Calculated properties

With scalar-relativistic MP2, we obtain for an isolated neutral Co–Ba atom pair (lowest electronic state found, spin-unrestricted) (remark: unlike r2SCAN's) a twice the total spin projection (2S_z) at 0.45 Å of 3.
With scalar-relativistic LDA, we obtain for an isolated neutral Be–Cu atom pair (lowest electronic state found, spin-unrestricted) (remark: unlike r2SCAN's) a twice the total spin projection (2S_z) at 0.25 Å of 1, a twice the total spin projection (2S_z) at 0.3 Å of 1, a twice the total spin projection (2S_z) at 0.35 Å of 1, a twice the total spin projection (2S_z) at 0.4 Å of 1, a twice the total spin projection (2S_z) at 0.45 Å of 1 and a twice the total spin projection (2S_z) at 0.5 Å of 1.